Simulation summary

Calculations on half-Heusler LiMgSb with r2SCAN+rVV10 yield a ΔE for decomposition yielding solid Sb of 1.62 eV per Sb atom.